{"compound": "Mo1 Se1 Te1", "space_group": "P6_3mc", "method": "DFT (LDA)", "mean atomic volume [Å3/atom]": 21.9}
{"compound": "MoGeSi", "space_group": "I4mm", "system": "+2.4% biaxial strain in the (110) plane", "method": "DFT-PBEsol", "mean density of states in a window of roughly ±0.2 eV centred on EF [states/eV per atom]": 0.168, "average band velocity magnitude at EF [10⁵ m/s]": 4.132, "E(ε) − E(0) [meV/atom]": 22.68, "mean biaxial stress (tension positive) [GPa]": 10.19}